Calculated properties

HSE run on Ca2O8Si3 in P-1 finished: magnetic moment per atom = 0.00 μB per atom
HSE run on AsInSe4Zn4 in P1 finished: computed smallest direct gap = 1.80 eV, computed band gap including spin-orbit coupling = 1.69 eV
r2SCAN+rVV10 run on Na17Li3H2(CH3)2(CN2)8 in P1 finished: incompressibility = 38 GPa
r²SCAN run on Ag8Ba3S16Si4Sr in P222 finished: ε_∞ (r2SCAN) = 5.76
r²SCAN run on LaPrNi8Ru2 in Pmmm, (110) surface finished: specific surface energy = 1.81 J m⁻²
r²SCAN run on Ba8Bi2O11 in P21/c finished: density ρ = 6.59 g/cm³, formation energy ΔE_cp relative to the most competing phases = 48 meV per atom, atomization energy per atom = 4.91 eV atom⁻¹
r²SCAN run on In2AlP3 in I-4m2 finished: shear modulus = 39 GPa, elastic modulus (E) = 100 GPa
r²SCAN run on SrIr2BeB in I4mm finished: heat of formation = -0.61 eV atom⁻¹